compound; symmetry; method; result
Ba7As3 (barium arsenide); P63mc; r²SCAN+rVV10; calculated band gap 0.08 eV
C3FeN3Sr3; P-3; HSE06; calculated Eg^dir 1.34 eV